- orthorhombic Nb2I5Br [Pmmn, No. 59], gap: HSE06, wavelength: 589, thickness: 30: an independent-particle absorption spectrum (r2SCAN+rVV10, shifted to HSE06's gap) calculated optical absorption edge minus bandgap 0.18 eV, real part of the complex refractive index at 589 nm 1.97, birefringence at 589 nm 0.887
- orthorhombic BaTa2Si4O14 [Cmm2, No. 35]: DFT (r2SCAN) shear modulus G 64 GPa, modulus of elasticity 164 GPa
- trigonal HgBS [P-3m1, No. 164]: r2SCAN+rVV10, from the Fermi surface ⟨ω_p⟩ 1.51 eV
- SrRu2O6 [P-31m]: DFT (r2SCAN) bulk modulus B_0 104 GPa
- Ni2Ge [Pnma]: DFT (r2SCAN) enthalpy of formation -0.26 eV per atom; vs experimental value: formation enthalpy = -110.1 kJ/mol, or -0.3804 eV/atom
- hexagonal Y2Sc4O9 [P6_3cm, No. 185]: DFT (r2SCAN) bulk modulus B_0 164 GPa
- In2ClF2 [I4/mmm]: r2SCAN+rVV10 enthalpy of formation -1.77 eV per atom
- hexagonal Sn2WS2 [P-6m2, No. 187]: r2SCAN, from the Fermi surface ⟨ω_p⟩ 6.69 eV